Computed values

La2Ag2SiSn in P3m1; DFT-PBEsol; density of states within about 0.2 eV of the Fermi level 0.206 states/eV per atom; shear modulus (Hill average) 39.35 GPa; Young's modulus (Hill average) 100.5 GPa; elastic constant C11 146.2 GPa; elastic constant C12 65.66 GPa; elastic constant C13 53.32 GPa
Sn2Pb3Si3 in Cmm2, -1% biaxial strain in the (001) plane; r²SCAN+rVV10; density of states within about 0.2 eV of the Fermi level 0.136 states/eV per atom
Pb4Ge3Sn in Cm; revTPSS; density of states within about 0.2 eV of the Fermi level 0.498 states/eV per atom
HfTiLi2 in P4mm; DFT-r2SCAN; density of states within about 0.2 eV of the Fermi level 0.622 states/eV per atom; mean Fermi velocity 3.275 10⁵ m/s; Drude plasma energy (mean over directions) 3.479 eV; Drude plasma energy (in the basal plane) 3.503 eV; Drude plasma energy (along c) 3.430 eV; resistivity times mean free path, ρλ (mean over directions) 17.45 10⁻¹⁶ Ω m²
Sc2Ir3Zn in P-3m1; HISS+SOC; density of states within about 0.2 eV of the Fermi level 0.243 states/eV per atom
LaZrZn2Sb2 in P-3m1; AM05 (remark: doubtful: it relaxed to a cell whose proportions differ from the given one's by over 8%); density of states within about 0.2 eV of the Fermi level 0.590 states/eV per atom
Ti2Se in P63/mmc; vdW-DF3-opt1; density of states within about 0.2 eV of the Fermi level 0.622 states/eV per atom
TiNbGe in Pmmn; BEEF-vdW; density of states within about 0.2 eV of the Fermi level 0.673 states/eV per atom
Y5N4 in R-3m; rev-vdW-DF2; density of states within about 0.2 eV of the Fermi level 0.269 states/eV per atom
RuRhP in F-43m; DFT-r2SCAN; density of states within about 0.2 eV of the Fermi level 0.928 states/eV per atom; mean Fermi velocity 4.855 10⁵ m/s; shear modulus (Hill average) 71.22 GPa; Young's modulus (Hill average) 195.3 GPa; elastic constant C11 492.8 GPa; elastic constant C12 133.2 GPa
In2Mg in I4/mcm; DFT-r2SCAN; density of states within about 0.2 eV of the Fermi level 0.399 states/eV per atom; Drude plasma energy (mean over directions) 8.152 eV; Drude plasma energy (in the basal plane) 8.008 eV; Drude plasma energy (along c) 8.432 eV; resistivity times mean free path, ρλ (mean over directions) 9.612 10⁻¹⁶ Ω m²; resistivity times mean free path, ρλ (in the basal plane) 10.01 10⁻¹⁶ Ω m²
MoRu in Pm-3m, in the unit cell of VRu; MS0; density of states within about 0.2 eV of the Fermi level 1.625 states/eV per atom; mean Fermi velocity 4.268 10⁵ m/s
BaAgAl6 in P4/mmm; DFT-r2SCAN; density of states within about 0.2 eV of the Fermi level 0.274 states/eV per atom
WNbCSi in Pmm2; DFT-PBEsol; density of states within about 0.2 eV of the Fermi level 0.457 states/eV per atom; mean Fermi velocity 3.952 10⁵ m/s; shear modulus (Hill average) 91.94 GPa; Young's modulus (Hill average) 244.5 GPa; Drude plasma energy (mean over directions) 4.374 eV; resistivity times mean free path, ρλ (mean over directions) 13.42 10⁻¹⁶ Ω m²
In3Sb2 in P-3m1; HSE03; density of states within about 0.2 eV of the Fermi level 0.307 states/eV per atom
Sc4AuCu3 in P4/mmm, in the unit cell of Sc4AuZn3; DFT-HSE06; density of states within about 0.2 eV of the Fermi level 0.591 states/eV per atom
Y2Pt3CuAl2 in P3m1; r²SCAN+rVV10; density of states within about 0.2 eV of the Fermi level 0.502 states/eV per atom
ZrWSe2Te2 in P2/m; DFT-HSE06; density of states within about 0.2 eV of the Fermi level 0.445 states/eV per atom
LaPdGa2Si in I4mm; DFT-r2SCAN; density of states within about 0.2 eV of the Fermi level 0.309 states/eV per atom
ZnIn2 in I4/mcm; DFT-r2SCAN; density of states within about 0.2 eV of the Fermi level 0.354 states/eV per atom; Drude plasma energy (mean over directions) 8.746 eV; Drude plasma energy (in the basal plane) 8.567 eV; Drude plasma energy (along c) 9.093 eV; resistivity times mean free path, ρλ (mean over directions) 9.231 10⁻¹⁶ Ω m²; resistivity times mean free path, ρλ (in the basal plane) 9.737 10⁻¹⁶ Ω m²
Y3InS in Pm-3m; WC; density of states within about 0.2 eV of the Fermi level 0.499 states/eV per atom
Ti2Cu2Si2AsP in P4mm; DFT-r2SCAN; density of states within about 0.2 eV of the Fermi level 0.261 states/eV per atom
Zr3HfCN3 in I4mm; DFT-PBEsol; density of states within about 0.2 eV of the Fermi level 0.279 states/eV per atom; shear modulus (Hill average) 173.4 GPa; Young's modulus (Hill average) 426.9 GPa; elastic constant C11 573.0 GPa; elastic constant C12 117.0 GPa; elastic constant C13 108.8 GPa
Hf3Ir2Cu in P4/mmm; DFT-r2SCAN; density of states within about 0.2 eV of the Fermi level 0.624 states/eV per atom